Computed values

substitutional P at the Al site of the Σ5 (210)[001] symmetric tilt grain boundary in CsCl-type RuAl (substituting for Al 3.6 Å from the boundary plane, one solute atom per 1.19 nm²) was studied in r²SCAN (remark: not checked against measurements), where its E_seg vs. substitutional solute in bulk RuAl (E_seg < 0: segregation favored) equals 0.09 eV.
Si substituting for Ru at the coincidence interface of RuAl(110) with Si-terminated 3C-SiC(111) (substituting for Ru 3.2 Å from the interface plane, one solute atom per 1.64 nm², matched at 13:20 surface cells, rotated by 16.1°, SiC strained by 0.8% and -1.3%) was studied in r²SCAN (remark: not checked against measurements; an idealized interface, with no sites tried inside the SiC; the host has moments that may be an artifact), where its E_seg vs. substitutional solute in bulk RuAl (E_seg < 0: segregation favored) equals -0.32 eV.